{"compound": "In3AlGaN2As3", "space_group": "#8", "system": "(010) surface plane, 3.9 Å film", "method": "PBE", "surface energy σ [J/m²]": 0.32}
{"compound": "indium gallium selenide (InGaSe2)", "space_group": "#156", "system": "2D sheet, 1 layer", "method": "PBEsol+D3", "calculated band gap [eV]": 1.55}
{"compound": "indium gallium selenide (InGa3Se4)", "space_group": "#11", "system": "2D sheet, 3 layers", "method": "PBEsol+D3(BJ)", "remark": "doubtful", "VBM depth below vacuum [eV]": 5.15}
{"compound": "zinc-blende GaSb", "space_group": "F-43m", "system": "(110) surface, 4.3 Å film", "method": "PBE0@PBE", "calculated smallest direct gap [eV]": 2.607, "experimental value": "bulk GaSb (sphalerite, F-43m): band gap = 0.7 eV"}